| formula | space group | case | functional | remark | result | experiment |
|---|---|---|---|---|---|---|
| potassium tetraiodoaurate(III) | P2₁/c, No. 14 | (001) slab, 13.5-Å-thick slab | PBEsol | - | calculated smallest direct gap 0.657 eV | - |
| (100)-oriented Ba₂Ca₂SbBiS surface | I4mm, No. 107 | 10.4-Å-thick slab | HSEsol | - | calculated smallest direct gap 1.329 eV | - |
| (112̄0)-oriented GaNaSi surface | P6₃/mmc, No. 194 | 8.2-Å-thick slab | HISS | - | calculated smallest direct gap 0.834 eV | - |
| KBr3 | P-1 | - | mTASK | - | calculated smallest direct gap 2.202 eV | - |
| (112̄0)-oriented NaGeBiTe₃ surface | P3m1, No. 156 | 6.5-Å-thick slab | HSE06 | - | calculated smallest direct gap 1.209 eV | - |
| (010)-oriented ordered CdS₀.₂Se₀.₄Te₀.₄ surface | Cm, No. 8 | 6.6-Å-thick slab | HISS | - | calculated smallest direct gap 2.603 eV | - |
| (110)-oriented dilithium metasilicate surface | Cmc2₁, No. 36 | 9.3-Å-thick slab | PBEsol | - | calculated smallest direct gap 4.388 eV | - |
| (001)-oriented strontium selenate surface | P2₁/c, No. 14 | 6.9-Å-thick slab | HSE06 | - | calculated smallest direct gap 5.924 eV | - |
| Cu2HgSiS4 | I-42m | - | HSE06 | - | calculated smallest direct gap 1.635 eV | - |
| HgSe | Pmn21 | (110) surface, 7.8 Å film | sX-LDA | - | calculated smallest direct gap 1.374 eV | bulk HgSe (F-43m): band gap = 0.0 eV (zero-gap material) |
| Cd2ZnSSe2 | P3m1 | (11-20) surface, 10.3 Å film | HSE06 | - | calculated smallest direct gap 2.424 eV | - |
| (112̄0)-oriented ordered Mg₀.₂Cd₀.₈Se₀.₄Te₀.₆ surface | R3m, No. 160 | 6.7-Å-thick slab | PBEsol | - | calculated smallest direct gap 1.590 eV | - |
| ordered In₀.₂₅Al₀.₇₅P₀.₂₅As₀.₇₅ | R3m, No. 160 | - | HISS | - | calculated smallest direct gap 2.827 eV | - |
| (100)-oriented CaBa₂B₂S₆ surface | C2/m, No. 12 | 9.9-Å-thick slab | r2SCAN | - | calculated smallest direct gap 2.554 eV | - |
| CuSbS2 | C2/c | (001) surface, 10.6 Å film | PBEsol | doubtful: the gap is so narrow that the bands may be crossed or inverted | calculated smallest direct gap 0.154 eV | bulk CuSbS2 (Pnma): smallest direct gap = 1.6 eV (300 K, optical absorption) |
| SrO2 | Cmcm | (100) surface, 10.3 Å film | HSE06 | - | calculated smallest direct gap 3.997 eV | - |
| (112̄0)-oriented β-strontium carbodiimide surface | - | 5.9-Å-thick slab | HSE06 | - | calculated smallest direct gap 3.364 eV | - |
| Sn₂PbS₂Se | Cmc2₁, No. 36 | - | HSE06 | - | calculated smallest direct gap 0.527 eV | - |
| CsPdBr3 | C2/m | (010) surface, 21.4 Å film | HSE12+SOC | - | calculated smallest direct gap 3.177 eV | - |
| (010)-oriented CdPb₂S₂Se surface | P1, No. 1 | 4.2-Å-thick slab | r2SCAN+rVV10 | - | calculated smallest direct gap 2.108 eV | - |
| Ga2AlSb3 | Cmc21 | (100) surface, 13.0 Å film | HSEsol | - | calculated smallest direct gap 1.611 eV | - |
| ZrTiI4 | Cm | sheet, 2 layers | HSE06+D3 | - | calculated smallest direct gap 0.503 eV | - |
| Al₂BAs₃ | Imm2, No. 44 | - | optPBE-vdW | - | calculated smallest direct gap 1.121 eV | - |
| (100)-oriented CoLaN₃ surface | P1̄, No. 2 | 16.2-Å-thick slab | HISS+SOC | - | calculated smallest direct gap 1.966 eV | - |
| CdK₂SbH | P2₁/m, No. 11 | - | HSEsol | - | calculated smallest direct gap 1.475 eV | - |
| Ga₂BN₂P | Imm2, No. 44 | - | r2SCAN-L | - | calculated smallest direct gap 1.507 eV | - |
| (112̄0)-oriented Al₃GaN₃As surface | P3m1, No. 156 | 8.2-Å-thick slab | v2-sregTM | - | calculated smallest direct gap 0.438 eV | - |
| (010)-oriented SnCu₂Te₃ surface | Imm2, No. 44 | 19.3-Å-thick slab | HSE06 | doubtful | calculated smallest direct gap 0.447 eV | - |
| (110)-oriented caesium peroxide surface | Cmce, No. 64 | 10.6-Å-thick slab | HSE06 | - | calculated smallest direct gap 2.027 eV | - |
| (010)-oriented NaPSe₃ surface | C2/m, No. 12 | 7.7-Å-thick slab | HSE06 | - | calculated smallest direct gap 2.233 eV | - |
| ordered Mg₀.₅Hg₀.₂₅Zn₀.₂₅S | I4̄2m, No. 121 | - | HISS+SOC | - | calculated smallest direct gap 3.244 eV; hole mass (harmonic mean over directions) 0.531 m_e | - |
| (010)-oriented KCl₂ surface | C2/m, No. 12 | 6.5-Å-thick slab | HSE12 | - | calculated smallest direct gap 4.450 eV | - |